Calculated properties

r²SCAN gives O vacancy near the amorphous HfO2/amorphous In2O3 interface (0.5 Å into the amorphous In2O3 from interface 2, at a site bonded to 1 Hf + 2 In) (remark: one site in one model; shallow levels aren't counted; a nearby site is lower; a lower state of another sort isn't counted; a lower structure may be missing) a stable charge q between the valence and conduction band edges of a-In2O3 of 2 e.